Calculated properties

r²SCAN+rVV10 predicts that a sheet of ZrSSe has an ionization potential of 6.21 eV.
HSE06@PBE predicts that a sheet of LaOBiS2 (-1.6% biaxial strain in its plane) has an ionization potential of 5.41 eV.
GGA-PBE gives a sheet of Al2SeS (remark: doubtful) an ionization potential of 6.04 eV.
GGA-PBEsol gives a nanosheet of germanium selenide (GeSe) (both in-plane lattice constants changed by +1.6%) an ionization potential of 4.57 eV.
LAK gives a nanosheet of hafnium disulfide (HfS2) an ionization potential of 6.96 eV.
GGA-PBEsol predicts that a nanosheet of BiSbI6 has an ionization potential of 6.22 eV.
HSE03 predicts that a sheet of B2PN (+1.5% biaxial strain in its plane) has an ionization potential of 5.54 eV.
GGA-PBEsol predicts that a sheet of GeNBr (on the lattice of TiNBr) has an ionization potential of 6.67 eV.